Calculated properties

zircon (ZrSiO4), Cu replacing Si; hybrid DFT (HSE06) (remark: this method missed its lab check on levels); emission width at 300 K (electron capture at charge -1): 0.74 eV
zinc-blende InP (space group F-43m), P on In's site next to Se on P's site, in its lowest form at each charge; hybrid DFT (HSE06) (remark: the pair may not be bound); change in formation energy at a hydrostatic volume change of -1.5% (charge +2, Fermi level at the valence band top): 0 meV; change in formation energy at a hydrostatic volume change of +1.5% (charge +2, Fermi level at the valence band top): -3 meV; change in formation energy at -2% biaxial strain in the (001) plane in the most favourable orientation (charge +2, Fermi level at the valence band top): 130 meV; change in formation energy at +2% biaxial strain in the (001) plane in the most favourable orientation (charge +2, Fermi level at the valence band top): 232 meV; change in formation energy at -1% strain under uniaxial stress along [110] in the most favourable orientation (charge +2, Fermi level at the valence band top): 64 meV; change in formation energy at +1% strain under uniaxial stress along [110] in the most favourable orientation (charge +2, Fermi level at the valence band top): 23 meV
cubic Y2O3 (space group Ia-3), interstitial H next to interstitial H, charge -1, spin 1/2, about C3 symmetry, nucleus: Y with 6 O at 2.26 to 2.32 Å and 1 H at 2.46 Å, 2.46 Å from the atom with the most spin, mean of 3 alike; hybrid DFT (HSE06) (remark: this charge is never the stable one; the isotropic part lacks core polarization); isotropic ⁸⁹Y hyperfine coupling a: 7.78 MHz; axial ⁸⁹Y hyperfine coupling b (A∥ = a + 2b): -0.21 MHz
pristine Al(100), one impact of a neutral 25 eV Ar atom, incidence along the surface normal, impact parameters of 1.06 Å and 1.96 Å with respect to two first-layer Al atoms, surface temperature 0 K, depth counted downward from the top host atom; r2SCAN molecular dynamics (remark: one trajectory, not a mean); kinetic energy of the projectile (at 1.2 fs): 25.02 eV; kinetic energy of the projectile (at 7.1 fs): 24.91 eV; kinetic energy of the projectile (at 13 fs): 24.28 eV; kinetic energy of the projectile (at 19.1 fs): 22.18 eV; kinetic energy of the projectile (at 25.8 fs): 15.49 eV; kinetic energy of the projectile (at 27.3 fs): 13.47 eV
gaseous Hf(NH2)2(NMe2), name: diamido(dimethylamido)hafnium; binary-encounter-Bethe (BEB) theory on G0W0 levels//ωB97X-D3(BJ) (remark: not checked against measurements); peak total electron-impact ionization cross section: 20.5 Å²; electron energy at the peak of the ionization cross section: 69 eV
aqueous cleavage of the Si-O bond of Si-OH at a bridgehead of the cage Si(OSiH2O)3SiH (a cluster model of SiO2) by OH⁻, plus 3 explicit H2O, etchant conc. 1 M, proceeding associatively; LC-ωPBE-D3(BJ)/SMD//B3LYP-D4 (remark: this method missed its lab check); Gibbs energy barrier at 25 °C (largest rise from the reactants or any minimum reached first): 69.7 kJ/mol; log10 of the Eyring rate per bond in s⁻¹ (25 °C, 1 mol/L of etchant): 0.6
MoO2Cl2 on unpassivated Ge(111) (2×2) with adatoms and rest atoms, coverage 0.60 × 10¹⁴ cm⁻², molecular state; r2SCAN+rVV10 (remark: partly dissociated, with a bond stretched by over 18%; a bond of the surface opens); deformation energy of the surface: 1.64 eV; deformation energy of the adsorbate: 4.10 eV; interaction energy of the deformed adsorbate and surface: -7.26 eV; nonlocal dispersion term of the adsorption energy: -0.39 eV; zero-point energy change on adsorption: 0.00 eV; highest harmonic wavenumber of the adsorbate: 1024 cm-1
As substituting for Al near the interface of Al2O3 with the cation-terminated In0.5Ga0.5As(001) surface, 3.2 Å into the amorphous Al2O3 from interface 1, the upper cation-terminated (001) face of In0.5Ga0.5As against Al2O3, at a site bonded to 4 O; hybrid DFT (HSE06) (remark: one site in one model; one charge is only metastable; not converged with the cell's size; this method missed its lab check; includes rebonding); vertical level above valence band of In0.5Ga0.5As (charge +1 to 0): 0.91 eV; relaxation energy after the vertical transition (charge +1 to 0): 2.08 eV; mass-weighted displacement ΔQ between the charge states (+1/0): 15.0 amu^½ Å
the gas-phase dissociative ionization e⁻ + Ti(CH2Ph)Cl3 → Ti(CH2Ph)Cl2 + Cl⁺ + 2 e⁻; r2SCAN-D4//ωB97X-D3(BJ) (remark: not checked against measurements); thermochemical threshold energy at 0 K: 17.15 eV
vanadium nitride (V2N) (space group No. 162), Pt diffusing by the vacancy mechanism, V-site substitutional–vacancy pair, vacancy also on the V site; optB86b-vdW on r2SCAN geometries (remark: the same calculation in r2SCAN missed its lab check); activation energy of diffusion at a fixed vacancy concentration: 2.10 eV
reaction of F⁻ with the Si(SiH3)3–Cl cluster model of halogen-etched Si that breaks the Si–Cl bond in water, with 1 more explicit water and 1 M etchant, adduct-forming associative path; r2SCAN-D4/SMD//B3LYP-D4 (remark: this method missed its lab check; the change with temperature is unreliable; rough, as its top isn't a saddle; with so few waters the barrier may be far off); log10 of the Eyring rate per bond in s⁻¹ (80 °C, 1 mol/L of etchant): 8.5
α-cristobalite SiO2(101) with 4.9 single silanols per nm², gain peak (mostly the bend of OH bonded to Hf and Si) in the infrared difference spectrum (after less before, reacting groups only, field normal to the surface, 20 cm-1 line width) of the step O-HfI3* + H2S → O-HfI2(SH)* + HI (earlier: HfI4 binds at O-H and loses I as HI), 1.6 nm² cell; r2SCAN+rVV10 (remark: such values missed their lab check in r2SCAN+rVV10; the product may have lower forms); harmonic wavenumber: 1088 cm-1
gaseous OsCp, name: (cyclopentadienyl)osmium; G0W0@ωB97X-D3(BJ)//ωB97X-D3(BJ) (remark: not checked against measurements; a structure keeps a stray imaginary mode); binding energy of occupied level 1 (counted from the highest, with levels of like energy grouped): 6.0 eV; binding energy of occupied level 2 (counted from the highest, with levels of like energy grouped): 7.8 eV; binding energy of occupied level 3 (counted from the highest, with levels of like energy grouped): 8.1 eV; binding energy of occupied level 4 (counted from the highest, with levels of like energy grouped): 10.7 eV; binding energy of occupied level 5 (counted from the highest, with levels of like energy grouped): 13.9 eV; binding energy of occupied level 6 (counted from the highest, with levels of like energy grouped): 14.1 eV
amorphous In-Ga-Zn oxide (In:Ga:Zn = 4:1:1), O atom (bonded to 2 In and 1 Ga at 1.82 to 2.17 Å), defect-free, quenched sample 5; LAK on r2SCAN geometries (remark: such values missed their lab check; a learned potential made the glass); quadrupole coupling C_Q of ¹⁷O: 3.39 MHz
Al(CH3)2 adsorbed on Al/Rh-terminated RhAl(110) precovered with 11.9 F per nm², 1.01 nm² cell; RPBE//rev-vdW-DF2 (remark: the same calculation in rev-vdW-DF2 missed its lab check on clean surfaces; the surface itself rearranges; the layer rearranges into a lower form than its reference; an adsorbed state may be short-lived; the layer has a lower arrangement that the search missed; may include a further rebuilding of the surface); formation energy (against Al(s), CH4(g) and H2(g)): -0.75 eV
pyridine adsorbed on bare tetragonal SrTiO3(001), SrO-ended, coverage 0.83 × 10¹⁴ cm⁻², molecular state; RPBE-D3//r2SCAN+rVV10 (remark: the real surface's reconstruction is left out); adsorption energy (negative if bound): -0.66 eV